Calculated properties

Calculations on the Cu2SrSi2(1 1 2) surface (I4/mmm, #139) with GGA-PBEsol yield a work function of 3.9 eV.

Calculations on hexagonal perovskite Nb4Ba5O15 with r²SCAN yield a formation enthalpy of -3.2 eV atom⁻¹.

Calculations on Lu2NS (P63/mmc) with anisotropic Eliashberg theory in r²SCAN yield a r2SCAN superconducting critical temperature from the anisotropic Eliashberg equations of 2.9 K.

Calculations on ordered ZnTe0.5Se0.5 (P-4m2, #115) with r²SCAN+rVV10 yield a magnetic moment of 0.0 μB per atom.